| Compound | Symmetry | Case | Theory | Result |
|---|---|---|---|---|
| MgZn6O7 | Imm2 | - | DD-r²SCANH | calculated largest gap near E_F 3.628 eV; calculated HOMO-LUMO gap 3.628 eV |
| Ta3TeI7 | P63mc | sheet, 1 layer | HISS+SOC | calculated electronic band gap 1.54 eV |